compound & space group & case & measured & functional & remark & result \\
\hline
(0 0 1)-oriented AgPt$_2$HfLi$_2$ surface & P4/mmm & - & - & DFT-PBEsol & - & workfunction 3.89 eV \\
HgGeF$_6$ & P$\bar{1}$ & - & - & HSE06 with spin-orbit coupling where it matters & - & electron effective mass m* 0.47 mₑ \\
rhombohedral NdOF & R$\bar{3}$m & - & - & DFT-HSE06 & 4f levels left out & calculated E$_{gap}$ 6.04 eV \\
TiPbO$_3$ & P6$_3$mc & - & TiPbO3 (tetragonal, P4mm): refractive index = 2.75 (at 589 nm) & r²SCANh, of the electrons alone, at long wavelengths & - & optical anisotropy Δn 0.110; refractive index 2.454 \\
Li2Pd5In2 & P4/mmm & spin-orbit: if heavy & - & DFT-r2SCAN & - & r2SCAN electron-phonon resistivity at room temperature in the lowest-resistivity direction, including any SOC correction 9.51 μΩ cm; maximum-to-minimum directional resistivity ratio from r2SCAN with any spin-orbit coupling correction 1.25; Ziman resistivity ρ$_e$-ph at T = 77 K (r²SCAN plus SOC correction, if any) 2.05 μΩ cm; d ln ρ$_e$-ph/dT at room temperature (r2SCAN, SOC-corrected where applicable) 0.356 % per K; Drude scattering time τ at room temperature 19.8 fs; plasma energy ħω_p (r2SCAN) 4.75 eV \\
K2ZnGeSe4 & I-42m & - & - & DFT-r2SCAN & - & E$_f$ -0.97 eV per atom \\
AlK$_5$O$_4$ & Pbca & - & - & DFT-r2SCAN & - & calculated density 2.67 g cm⁻³; energy relative to the most stable decomposition products 42 meV/atom; energy of cohesion 3.77 eV per atom \\
Zr2B2Bi & R-3m & - & - & rev-vdW-DF2 & - & cell volume per atom 15.8 Å³ per atom \\
KRaHgAs & F-43m & - & - & r²SCAN+rVV10 & - & incompressibility 29 GPa \\
Nb2B2C & P-3m1 & - & - & DFT-r2SCAN & - & net spin moment 0.00 Bohr magnetons per atom \\
Ga2BiSb2 & P3m1 & - & - & DFT-r2SCAN & - & energy relative to the most stable decomposition products 24 meV/atom \\
(10$\bar{1}$0)-oriented AlS$_3$O$_9$Cl$_3$ surface & P$\bar{3}$ & - & - & r²SCAN+rVV10 & - & IP 8.74 eV \\
Al$_2$Sc$_5$LuLa$_8$O$_{24}$ & P$\bar{1}$ & - & - & DFT-r2SCAN & - & energy relative to the most stable decomposition products 27 meV/atom \\
(21$\bar{3}$0)-oriented Mo$_6$V$_2$Ti surface & P$\bar{3}$1m & - & - & DFT-r2SCAN & - & specific surface energy 3.11 J m-2 \\
ScYTe$_2$Se$_2$ & P2$_1$/c & - & - & DFT-r2SCAN & - & incompressibility 43 GPa \\
Be$_2$HgTe$_3$ & Imm2 & carriers: holes & - & DFT-HSE06 & - & smallest eigenvalue of the HSE06 hole effective mass tensor 0.18 mₑ; HSE06 hole effective mass along the heaviest direction 1.02 mₑ; m*$_{DOS}$,h (HSE06) 0.37 mₑ; assured DOS mass m$_d$* for holes from HSE06 0.37 mₑ; valence-band N$_v$*K* at the HSE06 level 1.1; assured hole complexity factor calculated with the HSE06 hybrid functional 1.1 \\
Ti7WN8 & Fm-3m & - & - & DFT-PBEsol & - & modulus of rigidity 192 GPa; elastic modulus 478 GPa \\
(10$\bar{1}$4)-oriented Fe$_3$O$_8$ surface & R$\bar{3}$m & - & - & DFT-r2SCAN & - & workfunction 6.42 eV \\
Ca3Lu2Ta2Mo3O20 & C2/c & - & - & r²SCAN with the gap of HSE06, with independent particles & - & maximum principal long-wavelength index of refraction 2.07; effective single-oscillator energy 9.1 eV \\
ordered Zr$_{0.75}$Ti$_{0.25}$N & P$\bar{3}$m1 & - & - & DFT-r2SCAN & - & λ⟨ω²⟩ (r2SCAN, with any SOC correction) 427 meV²; logarithmic average phonon frequency ω$_{log}$ in r2SCAN, including any spin-orbit correction 32.7 meV \\
Cs2ZnPb & Cmcm & - & - & DFT-HSE06 & - & E$_f$ -0.16 eV per atom \\
Pb$_2$BaF$_6$ & Immm & - & - & r²SCAN+rVV10 & - & net spin moment 0.00 Bohr magnetons per atom \\
La$_2$Se$_3$O$_9$ & Pnma & temperature: 300 & - & Boltzmann equation in PET-MAD, on a structure that the potential relaxed and DFT didn't & - & fractional contribution of the wave-like channel to κ$_{ph}$ at room temperature from the BTE using a machine-learning potential (MLP) 33.21 %; relative contribution of four-phonon processes to the scattering of heat-carrying modes at room temperature, from the Boltzmann transport equation with a machine-learned potential 13.8 %; phonon mean-free-path at a normalised accumulated thermal conductivity of 0.5 at room temperature (Peierls–Boltzmann equation, ML interatomic potential) 7.2 nm; κ$_{lat}$ (a axis, 300 K, MLIP-BTE) 0.78 W m-1 K-1; MLIP-based phonon thermal conductivity in the b direction at room temperature from Boltzmann transport theory 0.83 W m-1 K-1; κ$_L$ along c at room temperature (MLIP-BTE) 1.42 W m-1 K-1 \\
Cr$_2$NiO$_7$ & P2$_1$ & - & - & r²SCAN+U & - & largest local moment 1.67 μ_B; μ$_{0M}$ 0.00 T; energy change from FM to the most stable non-FM ordering -2 meV per magnetic atom \\